Calculated properties

Q: What does r²SCAN+rVV10 give for a Ba$_3$Sn$_2$(110) slab in P4/mbm?
A: The specific surface energy is 0.58 J/m^2.

Task: estimate the DFT-r2SCAN result for a B2 SrS(221) slab.
Answer: specific surface energy 0.57 J/m^2

Task: estimate the DFT-r2SCAN result for a Mg$_3$Au$_2$(105) slab in I4/mmm.
Answer: specific surface energy 0.86 J/m^2

Task: estimate the DFT-r2SCAN result for a LiYMo$_2$O$_8$(123) slab in I$\bar{4}$ (remark: perhaps lowered by a distortion).
Answer: specific surface energy 0.65 J/m^2